Calculated properties

- C54-TiSi2, +3% biaxial strain in the (010) plane, other dimensions held: optB86b-vdW mean density of states in a window of roughly ±0.2 eV centred on E_F 0.401 states/eV per atom
- rhombohedral ordered AlAs0.4Sb0.6 (space group R3m, rhombohedral), on the lattice of Ga5As2Sb3: PBE electron effective mass m* 0.09 m0